When an H atom (neighbours Zn at 1.67 Å (which has 4 O), Zn at 1.79 Å (4 O), Zn at 2.04 Å (4 O); nearest O at 2.36 and 2.39 Å) at an O vacancy with one H 4.2 Å away (charge -1; as H on metal; the missing O was bonded to 1 In and 3 Zn; the metals nearest to the vacant site are Ga at 1.5 Å, In at 1.8 Å, Zn at 2.5 Å, Zn at 2.6 Å and Zn at 3.3 Å) in a-InGaZnO (In:Ga:Zn = 1:1:4) is calculated with r²SCAN (remark: such values missed their lab check, which had only other elements; a learned potential made the glass; metals trap two of the electrons, and in HSE06 such forms are almost never as stable as charge +1), the ²H quadrupole coupling constant C_Q is 0.052 MHz and the electric-field-gradient (EFG) asymmetry η is 0.34.

When an H atom (neighbours Zn at 1.65 Å (which has 3 O), Ga at 1.80 Å (4 O); nearest O at 2.48 and 2.53 Å) at an O vacancy with one H 4.0 Å away (charge +1; as H on metal; the missing O was bonded to 1 In and 2 Zn; the metals nearest to the vacant site are Zn at 1.8 Å, In at 2.2 Å, Zn at 2.3 Å, In at 2.8 Å and Ga at 3.1 Å) in amorphous InGaZnO₄ quenched at 270 K/ps is calculated with HSE06 on r2SCAN geometries (remark: such values missed their lab check, which had only other elements; a learned potential made the glass; includes a lasting rearrangement of the glass), the ²H quadrupole coupling constant C_Q is 0.072 MHz and the electric-field-gradient (EFG) asymmetry η is 0.17.

When an H atom (neighbours Ga at 1.56 Å (which has 4 O); nearest O at 2.52 and 2.63 Å) at an O vacancy with one H 3.0 Å away (charge -1; as H on metal; the missing O was bonded to 3 Ga; the metals nearest to the vacant site are Ga at 1.0 Å, Ga at 1.8 Å, Ga at 2.5 Å, Ga at 3.0 Å and Ga at 3.2 Å) in amorphous Ga₂O₃ (a-Ga₂O₃) is calculated with HSE06 on r2SCAN geometries (remark: such values missed their lab check, which had only other elements; a learned potential made the glass; metals trap two of the electrons; includes a lasting rearrangement of the glass), the ²H quadrupole coupling constant C_Q is 0.073 MHz and the electric-field-gradient (EFG) asymmetry η is 0.09.

When an H atom (neighbours In at 1.90 Å (which has 5 O); nearest O at 2.28 and 2.56 Å; H at 1.264 Å) at two interstitial H from a split H2 (charge 0; as one H on metal and a hydroxyl; the metals nearest to either H are In at 1.9 Å, Zn at 2.4 Å, Zn at 2.4 Å, Zn at 2.5 Å and Zn at 2.5 Å) in a-InGaZnO (In:Ga:Zn = 2:1:2) is calculated with HSE06 on r2SCAN geometries (remark: such values missed their lab check, which had only other elements; a learned potential made the glass), the ²H quadrupole coupling constant C_Q is 0.037 MHz and the electric-field-gradient (EFG) asymmetry η is 0.74.

When an H atom (neighbours Zn at 1.66 Å (which has 4 O), Zn at 1.69 Å (4 O); nearest O at 2.58 and 2.69 Å) at interstitial H (charge -1; as H on metal; nearest metals Zn at 1.7 Å, Zn at 1.7 Å, Ga at 3.1 Å, Ga at 3.2 Å and Ga at 3.4 Å) in a-Ga-Zn-O (cation ratio Ga:Zn = 1:1) is calculated with LAK on r2SCAN geometries (remark: such values missed their lab check, which had only other elements; a learned potential made the glass; usually not the lowest form at this charge), the ²H quadrupole coupling constant C_Q is 0.083 MHz and the electric-field-gradient (EFG) asymmetry η is 0.15.

We ran LAK on r2SCAN geometries on an H atom (of a hydroxyl; nearest O at 0.987 and 1.79 Å; its O has In at 2.21 Å (which has 5 O), In at 2.22 Å (4 O)) at interstitial H (charge -1; as a hydroxyl; nearest metals In at 2.5 Å, In at 2.6 Å, In at 2.8 Å, In at 3.0 Å and In at 3.3 Å) in amorphous In-Ga oxide (In:Ga = 3:1) (remark: such values missed their lab check, which had only other elements; a learned potential made the glass; it may ionize in a larger cell; metals trap two of the electrons, and in HSE06 such forms are almost never as stable as charge +1) and found that its ²H quadrupole coupling constant C_Q is 0.229 MHz and its electric-field-gradient (EFG) asymmetry η is 0.06.

We ran LAK on r2SCAN geometries on an H atom (neighbours Zn at 1.85 Å (which has 4 O), In at 1.87 Å (4 O); nearest O at 2.51 and 2.54 Å) at interstitial H (charge -1; as H on metal; nearest metals Zn at 1.8 Å, In at 1.9 Å, Ga at 2.6 Å, Ga at 3.0 Å and In at 3.0 Å) in amorphous In-Ga-Zn oxide (In:Ga:Zn = 3:2:1) (remark: such values missed their lab check, which had only other elements; a learned potential made the glass; usually not the lowest form at this charge) and found that its ²H quadrupole coupling constant C_Q is 0.040 MHz and its electric-field-gradient (EFG) asymmetry η is 0.29.

When an H atom (of a hydroxyl; nearest O at 0.986 and 2.78 Å; its O has Zn at 2.03 Å (which has 4 O), In at 2.28 Å (5 O), In at 2.28 Å (5 O)) at an O vacancy holding two H (charge 0; as one H on metal and a hydroxyl; the missing O was bonded to 2 In and 1 Ga; nearest metals Ga at 1.9 Å, In at 2.3 Å, In at 2.5 Å, Zn at 3.2 Å and Zn at 3.8 Å) in amorphous In-Ga-Zn oxide (In:Ga:Zn = 5:1:6) is calculated with LAK on r2SCAN geometries (remark: such values missed their lab check, which had only other elements; a learned potential made the glass; it may ionize in a larger cell), the ²H quadrupole coupling constant C_Q is 0.242 MHz and the electric-field-gradient (EFG) asymmetry η is 0.02.

When an H atom (neighbours In at 1.83 Å (which has 4 O), Zn at 2.16 Å (4 O); nearest O at 2.63 and 2.78 Å) at an O vacancy holding two H (charge 0; as two H on metals; the missing O was bonded to 3 In; nearest metals In at 2.0 Å, In at 2.1 Å, In at 2.2 Å, In at 3.3 Å and Zn at 3.3 Å) in a-In-Zn-O (cation ratio In:Zn = 5:1) is calculated with r²SCAN (remark: such values missed their lab check, which had only other elements; a learned potential made the glass), the ²H quadrupole coupling constant C_Q is 0.045 MHz and the electric-field-gradient (EFG) asymmetry η is 0.17.

We ran HSE06 on r2SCAN geometries on an H atom (of a hydroxyl; nearest O at 0.981 and 1.97 Å; its O has Ga at 1.93 Å (which has 4 O), Zn at 1.95 Å (4 O)) at an O vacancy holding two H (charge +2; as one H on metal and a hydroxyl; the missing O was bonded to 2 Ga and 1 Zn; nearest metals Ga at 1.9 Å, Ga at 2.2 Å, Zn at 2.6 Å, Ga at 3.0 Å and Ga at 3.6 Å) in a-InGaZnO (In:Ga:Zn = 1:4:1) (remark: such values missed their lab check, which had only other elements; a learned potential made the glass) and found that its ²H quadrupole coupling constant C_Q is 0.249 MHz and its electric-field-gradient (EFG) asymmetry η is 0.06.

We ran HSE06 on r2SCAN geometries on an H atom (of a hydroxyl; nearest O at 0.972 and 2.41 Å; its O has Zn at 2.08 Å (which has 4 O), In at 2.17 Å (6 O), Zn at 2.21 Å (6 O)) at interstitial H (charge +1; as a hydroxyl; nearest metals Zn at 2.5 Å, In at 2.6 Å, Zn at 2.7 Å, Ga at 2.9 Å and Zn at 2.9 Å) in a-InGaZnO (In:Ga:Zn = 2:1:1) (remark: such values missed their lab check, which had only other elements; a learned potential made the glass; includes a lasting rearrangement of the glass) and found that its ²H quadrupole coupling constant C_Q is 0.283 MHz and its electric-field-gradient (EFG) asymmetry η is 0.05.

When an H atom (neighbours In at 1.90 Å (which has 5 O), In at 2.00 Å (5 O); nearest O at 2.71 and 2.72 Å) at an O vacancy holding one H (charge -1; as H on metal; the missing O was bonded to 2 In and 2 Zn; nearest metals In at 2.2 Å, In at 2.3 Å, Zn at 2.4 Å, Ga at 2.9 Å and Zn at 3.0 Å) in a-InGaZnO (In:Ga:Zn = 2:1:3) is calculated with HSE06 on r2SCAN geometries (remark: such values missed their lab check, which had only other elements; a learned potential made the glass; it may ionize in a larger cell; metals trap two of the electrons, and in HSE06 such forms are almost never as stable as charge +1), the ²H quadrupole coupling constant C_Q is 0.036 MHz and the electric-field-gradient (EFG) asymmetry η is 0.68.

We ran LAK on r2SCAN geometries on an H atom (neighbours Zn at 1.68 Å (which has 3 O), Zn at 1.70 Å (3 O); nearest O at 2.45 and 2.54 Å) at interstitial H (charge -1; as H on metal; nearest metals Zn at 1.7 Å, Zn at 1.7 Å, Zn at 2.6 Å, Ga at 2.7 Å and Zn at 2.7 Å) in a-Ga-Zn-O (cation ratio Ga:Zn = 1:2) (remark: such values missed their lab check, which had only other elements; a learned potential made the glass; usually not the lowest form at this charge) and found that its ²H quadrupole coupling constant C_Q is -0.040 MHz and its electric-field-gradient (EFG) asymmetry η is 0.73.

We ran r²SCAN on an H atom (of a hydroxyl; nearest O at 0.982 and 1.97 Å; its O has Ga at 1.99 Å (which has 6 O), In at 2.21 Å (5 O), In at 2.51 Å (6 O)) at interstitial H (charge +1; as a hydroxyl; nearest metals Ga at 2.4 Å, In at 2.6 Å, In at 2.7 Å, Zn at 2.8 Å and In at 3.0 Å) in a-InGaZnO (In:Ga:Zn = 3:1:1) (remark: such values missed their lab check, which had only other elements; a learned potential made the glass) and found that its ²H quadrupole coupling constant C_Q is 0.242 MHz and its electric-field-gradient (EFG) asymmetry η is 0.10.

We ran LAK on r2SCAN geometries on an H atom (neighbours Ga at 1.52 Å (which has 3 O), Zn at 2.08 Å (4 O); nearest O at 2.22 and 2.39 Å) at an O vacancy with one H 3.7 Å away (charge -1; as H on metal; the missing O was bonded to 2 Ga and 1 Zn; the metals nearest to the vacant site are Zn at 1.4 Å, In at 1.9 Å, Zn at 2.3 Å, Ga at 3.0 Å and Zn at 3.3 Å) in a-InGaZnO (In:Ga:Zn = 1:1:2) (remark: such values missed their lab check, which had only other elements; a learned potential made the glass; metals trap two of the electrons, and in HSE06 such forms are almost never as stable as charge +1) and found that its ²H quadrupole coupling constant C_Q is 0.091 MHz and its electric-field-gradient (EFG) asymmetry η is 0.20.

When an H atom (neighbours In at 1.90 Å (which has 5 O), In at 2.00 Å (3 O); nearest O at 2.58 and 2.67 Å) at an O vacancy with one H 2.1 Å away (charge -1; as H on metal; the missing O was bonded to 3 In and 1 Zn; the metals nearest to the vacant site are In at 1.6 Å, In at 1.8 Å, Zn at 2.4 Å, In at 2.8 Å and In at 3.5 Å) in a-InGaZnO (In:Ga:Zn = 10:1:1) is calculated with LAK on r2SCAN geometries (remark: such values missed their lab check, which had only other elements; a learned potential made the glass; it may ionize in a larger cell; metals trap two of the electrons, and in HSE06 such forms are almost never as stable as charge +1), the ²H quadrupole coupling constant C_Q is 0.058 MHz and the electric-field-gradient (EFG) asymmetry η is 0.16.

When an H atom (neighbours Ga at 1.59 Å (which has 3 O), In at 2.40 Å (5 O); nearest O at 2.50 and 2.75 Å) at an O vacancy holding one H (charge +1; as H on metal; the missing O was bonded to 2 In and 1 Ga; nearest metals Ga at 1.7 Å, In at 2.4 Å, In at 2.6 Å, In at 3.3 Å and In at 3.6 Å) in a-InGaZnO (In:Ga:Zn = 4:1:1) is calculated with LAK on r2SCAN geometries (remark: such values missed their lab check, which had only other elements; a learned potential made the glass), the ²H quadrupole coupling constant C_Q is 0.071 MHz and the electric-field-gradient (EFG) asymmetry η is 0.15.

When an H atom (neighbours In at 1.77 Å (which has 4 O), In at 2.41 Å (3 O); nearest O at 2.43 and 2.69 Å) at an O vacancy with one H 2.8 Å away (charge -1; as H on metal; the missing O was bonded to 3 In; the metals nearest to the vacant site are In at 1.4 Å, Zn at 2.0 Å, Zn at 2.4 Å, In at 2.5 Å and Zn at 3.2 Å) in amorphous In-Zn oxide (In:Zn = 2:1) is calculated with LAK on r2SCAN geometries (remark: such values missed their lab check, which had only other elements; a learned potential made the glass; the structure isn't a minimum in HSE06; it may ionize in a larger cell; metals trap two of the electrons, and in HSE06 such forms are almost never as stable as charge +1), the ²H quadrupole coupling constant C_Q is 0.051 MHz and the electric-field-gradient (EFG) asymmetry η is 0.20.

We ran LAK on r2SCAN geometries on an H atom (of a hydroxyl; nearest O at 1.008 and 1.56 Å; its O has Zn at 1.99 Å (which has 4 O), Zn at 2.00 Å (5 O), Zn at 2.07 Å (5 O)) at interstitial H (charge +1; as a hydroxyl; nearest metals Zn at 2.4 Å, Zn at 2.5 Å, Zn at 2.5 Å, Zn at 2.6 Å and Zn at 2.8 Å) in a-Ga-Zn-O (cation ratio Ga:Zn = 1:5) (remark: such values missed their lab check, which had only other elements; a learned potential made the glass; includes a lasting rearrangement of the glass) and found that its ²H quadrupole coupling constant C_Q is 0.167 MHz and its electric-field-gradient (EFG) asymmetry η is 0.04.

We ran r²SCAN on an H atom (neighbours Ga at 1.53 Å (which has 3 O), In at 2.42 Å (5 O); nearest O at 2.45 and 2.56 Å; H at 2.17 Å) at an O vacancy holding two H (charge 0; as two H on metals; the missing O was bonded to 2 In and 2 Ga; nearest metals In at 1.9 Å, Ga at 2.1 Å, In at 2.1 Å, Ga at 2.9 Å and Ga at 3.4 Å) in amorphous In-Ga oxide (In:Ga = 2:1) (remark: such values missed their lab check, which had only other elements; a learned potential made the glass; includes a lasting rearrangement of the glass) and found that its ²H quadrupole coupling constant C_Q is 0.084 MHz and its electric-field-gradient (EFG) asymmetry η is 0.08.

We ran HSE06 on r2SCAN geometries on an H atom (of a hydroxyl; nearest O at 0.975 and 2.12 Å; its O has In at 2.13 Å (which has 6 O), In at 2.24 Å (6 O)) at interstitial H (charge +1; as a hydroxyl; nearest metals In at 2.6 Å, In at 2.6 Å, In at 2.8 Å, Zn at 2.9 Å and Zn at 3.1 Å) in a-In-Zn-O (cation ratio In:Zn = 1:1) (remark: such values missed their lab check, which had only other elements; a learned potential made the glass) and found that its ²H quadrupole coupling constant C_Q is 0.271 MHz and its electric-field-gradient (EFG) asymmetry η is 0.04.

When an H atom (of a hydroxyl; nearest O at 0.973 and 2.21 Å; its O has Ga at 1.95 Å (which has 5 O), Ga at 2.06 Å (5 O), In at 2.39 Å (6 O)) at interstitial H (charge +1; as a hydroxyl; nearest metals Ga at 2.3 Å, Ga at 2.4 Å, In at 2.8 Å, Ga at 3.0 Å and Ga at 3.0 Å) in amorphous In-Ga oxide (In:Ga = 1:2) is calculated with r²SCAN (remark: such values missed their lab check, which had only other elements; a learned potential made the glass), the ²H quadrupole coupling constant C_Q is 0.277 MHz and the electric-field-gradient (EFG) asymmetry η is 0.08.

We ran r²SCAN on an H atom (of a hydroxyl; nearest O at 0.968 and 1.93 Å; its O has Zn at 1.98 Å (which has 4 O), Zn at 2.01 Å (5 O), Zn at 2.14 Å (5 O)) at interstitial H (charge -1; as a hydroxyl; nearest metals Zn at 2.2 Å, Zn at 2.3 Å, Zn at 2.4 Å, Zn at 2.4 Å and Zn at 2.5 Å) in a-In-Zn-O (cation ratio In:Zn = 1:5) (remark: such values missed their lab check, which had only other elements; a learned potential made the glass; metals trap two of the electrons, and in HSE06 such forms are almost never as stable as charge +1; includes a lasting rearrangement of the glass) and found that its ²H quadrupole coupling constant C_Q is 0.280 MHz and its electric-field-gradient (EFG) asymmetry η is 0.02.

When an H atom (of a hydroxyl; nearest O at 0.964 and 2.70 Å; its O has Ga at 1.98 Å (which has 6 O), In at 2.23 Å (7 O)) at interstitial H (charge -1; as a hydroxyl; nearest metals Ga at 2.6 Å, In at 2.7 Å, Ga at 2.8 Å, Ga at 3.1 Å and Ga at 3.2 Å) in amorphous In-Ga oxide (In:Ga = 1:5) is calculated with LAK on r2SCAN geometries (remark: such values missed their lab check, which had only other elements; a learned potential made the glass; metals trap two of the electrons, and in HSE06 such forms are almost never as stable as charge +1; includes a lasting rearrangement of the glass), the ²H quadrupole coupling constant C_Q is 0.310 MHz and the electric-field-gradient (EFG) asymmetry η is 0.05.